First-principles data

adsorbate-free Ru (0001) facet, surface Ru atom (bonded to 9 Ru, and to Mo of the adsorbate; 0.1 Å above the adsorbate-free surface's top heavy atom) beside the adsorbed product of the step MoO2Cl2 → MoOCl2* + O*, surface concentration Γ = 0.99 nm⁻² | PBEsol ΔSCF on r²SCAN+rVV10 geometries (remark: its lab check passed, but had no case like this; the product may have lower forms) | E_B(Ru 3d5/2) (E_F = 0, calibrated to one experimental line) 279.85 eV | E_B(Ru 3d5/2) − E_B(substrate Ru 3d5/2) -0.14 eV
pristine RuAl (110) facet, surface Ru atom (bonded to 6 Al and 4 Ru, and to O of the adsorbate; level with the adsorbate-free surface's top heavy atom) beside reacted SiMe3(OMe) (split into C3H9OSi (on Al and Ru) and CH3 (on Al and Ru)), surface concentration Γ = 1.00 nm⁻² | PBEsol ΔSCF on r²SCAN+rVV10 geometries (remark: its lab check passed, but had no case like this; its calibration, in a metal, may not carry over; other products may be lower) | E_B(Ru 3d5/2) (E_F = 0, calibrated to one experimental line) 278.66 eV